[RPBE//rev-vdW-DF2] dissociation of Al(N(CH3)2)2Cl* into Al(N(CH3)2)2* and Cl* on Al/Ru-terminated RuAl(110) (remark: the top lies below the separated reactants or products): E_TS − E_IS, with the adsorbed reactant as initial state = 0.50 eV, E_TS − E(gas-phase reactant) = -0.63 eV
[r2SCAN+rVV10//rev-vdW-DF2] splitting of surface-bound Si2Cl6 into surface-bound SiCl2SiCl3 and Cl on the Co/Si-terminated (100) face of CoSi already carrying 3.4 CO adsorbates per square nanometer, 1.17 nm² surface supercell (remark: the same calculation in rev-vdW-DF2 missed its lab check on clean surfaces' barriers; the slab's lower magnetic state isn't used): E_TS − E_IS, with the adsorbed reactant as initial state = 0.09 eV, transition-state destabilization relative to the clean surface, both energies referenced to the gas (positive = less stable) = 0.58 eV
[RPBE//rev-vdW-DF2] CHCHO* → HCO* + CH* on Rh(100): E_TS − E_IS, with the adsorbed reactant as initial state = 1.10 eV
[r2SCAN+rVV10//rev-vdW-DF2] Zr(C2H5)Cl3* → Zr(C2H4)Cl3* + H* over the clean Al-terminated D023-ZrAl3(110) surface (remark: the same calculation in rev-vdW-DF2 missed its lab check; the barrier may be too low, as DFT didn't follow the whole path): E_TS − E_IS, with the adsorbed reactant as initial state = 0.68 eV
[r2SCAN+rVV10//rev-vdW-DF2] adsorbed CH3CH splitting into adsorbed CH3 and CH on θ-CuAl2(101) (Al/Cu-terminated) (remark: the same calculation in rev-vdW-DF2 missed its lab check; the surface itself rearranges): E_TS − E_IS, with the adsorbed reactant as initial state = 1.74 eV
[rev-vdW-DF2] the reaction CH3CH2OH* → CH3CH2O* + H* on Mo(110) precovered with 3.6 PF3 per nm², 1.12 nm² cell (remark: this method missed its lab check on clean surfaces' barriers): E_TS − E_IS, with the adsorbed reactant as initial state = 0.32 eV, reverse E_a relative to isolated adsorbed products = 1.71 eV, transition-state destabilization relative to the clean surface, both energies referenced to the gas (positive = less stable) = -0.26 eV
[rev-vdW-DF2] the reaction SiH2I2* → SiHI2* + H* on Si-terminated C54-TiSi2(111) precovered with 10.3 CH3 per nm², 1.36 nm² cell (remark: this method missed its lab check on clean surfaces' barriers; the surface itself rearranges; the layer rearranges into a lower form than its reference; the layer has a lower arrangement that the search missed; counts from the reactant's rearranged layer; may include a further rebuilding of the surface; the barrier may be too low, as DFT didn't follow the whole path): E_TS − E_IS, with the adsorbed reactant as initial state = 1.43 eV
[r2SCAN+rVV10//rev-vdW-DF2] the reaction Ir(EtCp)(cod)* → Ir(cod)* + (EtCp)* on Ir(211), cod: 1,5-cyclooctadiene (remark: the same calculation in rev-vdW-DF2 missed its lab check; an adsorbate's ring lies on the surface, and has nearly left its metal): E_TS − E_IS, with the adsorbed reactant as initial state = 0.57 eV
[r2SCAN+rVV10//rev-vdW-DF2] the reaction SiBrCl* → SiCl* + Br* on Si-terminated ZrSi2(021) (axes c < a < b) (remark: the same calculation in rev-vdW-DF2 missed its lab check): E_TS − E_IS, with the adsorbed reactant as initial state = 0.36 eV
[rev-vdW-DF2] CHN(CH)CH2CH2N(a) → CHN(CH)CH2CHN(a) + H(a) on CoSi2(110)-Co/Si (remark: this method missed its lab check): E_TS − E_IS, with the adsorbed reactant as initial state = 1.42 eV
[r2SCAN+rVV10//rev-vdW-DF2] reaction Si2H6* → 2 SiH3* on Ru(10-15) precovered with 2.4 Me-amd per nm², 1.69 nm² cell, Me-amd: N,N'-dimethylacetamidinate (remark: the same calculation in rev-vdW-DF2 missed its lab check on clean surfaces' barriers; an adsorbate has partly split; an adsorbed state may be short-lived; it may split as it lands; the barrier may be far too high, as the path may not begin at the reactant's lowest pose; only an estimate, as no saddle converged): E_TS − E_IS, with the adsorbed reactant as initial state = 0.62 eV
[r2SCAN+rVV10//rev-vdW-DF2] reaction Hf(NH3)Cp2Cl* → Hf(HCl)(NH2)Cp2* on Hf/N-terminated HfN(100) (remark: the same calculation in rev-vdW-DF2 missed its lab check; only an estimate, as no saddle converged; a reactant or product has no intact minimum): E_TS − E_IS, with the adsorbed reactant as initial state = 2.30 eV
[RPBE//rev-vdW-DF2] MoOCl4* → MoCl4* + O* on H-precovered, Si-terminated Mo3Si(110) (14.8 H/nm²), 1.35 nm² surface supercell (remark: the layer rearranges into a higher form than its reference, and a lower one may exist; it may split as it lands; the saddle has no imaginary mode on a rigid slab; the saddle is mainly another motion than the bond's breaking): E_TS − E_IS, with the adsorbed reactant as initial state = 0.88 eV
[optB88-vdW//rev-vdW-DF2] reaction Al(N(CH3)2)2* → Al(N(CH3)2)* + N(CH3)2* on Al/Cu-terminated η2-CuAl(001) (axes b < c < a) (remark: the same calculation in rev-vdW-DF2 missed its lab check; the barrier may be too low, as DFT didn't follow the whole path): E_TS − E_IS, with the adsorbed reactant as initial state = 1.23 eV
[rev-vdW-DF2] elementary step SiH3CH3* → CH3* + SiH3* over Mo/Si-terminated MoSi2(110) (tetragonal phase) (remark: this method missed its lab check): E_TS − E_IS, with the adsorbed reactant as initial state = 1.11 eV, E_TS − E(gas-phase reactant) = -0.26 eV
[optB88-vdW//rev-vdW-DF2] the reaction CH2CHCHC* → CHCHCHC* + H* on Al-terminated Ni2Al3(10-11) (remark: the same calculation in rev-vdW-DF2 missed its lab check): E_TS − E_IS, with the adsorbed reactant as initial state = 0.88 eV
[RPBE//rev-vdW-DF2] dissociation of adsorbed NiHCl into NiCl* and H* on Al-terminated NiAl(100): E_TS − E_IS, with the adsorbed reactant as initial state = 0.60 eV
[rev-vdW-DF2] decomposition of surface-bound SiFCH3 to surface-bound CH3 and SiF on silicon-terminated Mo5Si3(110) (remark: this method missed its lab check): E_TS − E_IS, with the adsorbed reactant as initial state = 1.48 eV
[optB88-vdW//rev-vdW-DF2] reaction AlH3(N(CH3)3)* → AlH3* + N(CH3)3* on Al-terminated Al3Ta(110) precovered with 7.2 Br per nm², 1.4 nm² surface supercell (remark: the same calculation in rev-vdW-DF2 missed its lab check on clean surfaces' barriers; the surface itself rearranges; the layer has a lower arrangement that the search missed; may include a further rebuilding of the surface; the saddle is mainly another motion than the bond's breaking): E_TS − E_IS, with the adsorbed reactant as initial state = 0.84 eV
[r2SCAN+rVV10//rev-vdW-DF2] reaction Ti(CH3)Cl3* → TiCl3* + CH3* on Al-terminated Al3Ti(110) precovered with 3.6 CH3CH(CH2)CH3 per nm², 1.4 nm² surface supercell (remark: the same calculation in rev-vdW-DF2 missed its lab check on clean surfaces' barriers; the barrier may be too high, as the path starts above the reactants' lowest state; the layer rearranges into a higher form than its reference, and a lower one may exist; a lower path may have been missed; DFT didn't follow the whole path): E_TS − E_IS, with the adsorbed reactant as initial state = 1.05 eV, E_TS − E(gas-phase reactant) = 0.50 eV